## Ga-vacancy defect near the interface of a pseudomorphically strained Al$_{0.5}$Ga$_{0.5}$N epilayer on GaN(0001), 3.6 Å into the GaN from interface 1, the Ga face, (0001), of GaN against Al0.5Ga0.5N, at a site bonded to 4 N
HSE06 results
remark: one site in one model; a metastable level; a broken-symmetry spin state; this method missed its lab check
vertical charge transition level above the GaN VBM (charge +1 → 0): 1.07 eV
Franck-Condon relaxation energy in charge state 0 after the vertical transition from +1: 0.37 eV
vertical charge transition level above the GaN VBM (charge 0 → +1): 0.22 eV
Franck-Condon relaxation energy in charge state +1 after the vertical transition from 0: 0.48 eV
configuration coordinate displacement ΔQ for the +1/0 transition: 1.8 amu^½ Å

## GaN(0001) with Ga on-top site coverages θ(OH) = 0.75 and θ(H$_2$O) = 0.25, band of the O-H stretch of weakly hydrogen-bonded OH bonded to Ga (the higher in wavenumber of 2 such; one mode per cell), 1.0 nm² cell
r2SCAN+rVV10 results
remark: the slab has an unscreened polarization field
band position (harmonic approximation): 3778 cm-1
harmonic vibrational frequency upon H-to-D isotopic substitution: 2750 cm-1

## amorphous In-Ga-Zn-O (In:Ga:Zn = 1:2:1), Ga atom (bonded to 5 O at 1.88 to 2.01 Å), defect-free, quenched sample 8
r2SCAN results
remark: such values missed their lab check; a learned potential made the glass; the sign means little, as η is near 1
⁷¹Ga C_Q: 10.1 MHz
asymmetry parameter η of the electric field gradient tensor: 0.91

## the reaction Rh(hfac)(CO)2* → Rh(CO)2* + hfac* on Rh(111) precovered with 11.4 Al per nm², 1.57 nm² cell, hfac: hexafluoroacetylacetonate
harmonic transition-state theory on r2SCAN+rVV10//rev-vdW-DF2 results
remark: the same calculation in rev-vdW-DF2 missed its lab check on clean surfaces' barriers; the surface itself rearranges; it may split as it lands; the layer has a lower arrangement that the search missed; the search may have missed a lower arrangement of the layer; the slab's lower magnetic state isn't used; may be too fast, as any rise to the separated fragments isn't counted
log10(k$_1$/s⁻¹), forward step, T = 200 °C: 7.7
log10(k$_1$/s⁻¹), forward step, T = 300 °C: 8.6
log10(k$_1$/s⁻¹), forward step, T = 400 °C: 9.3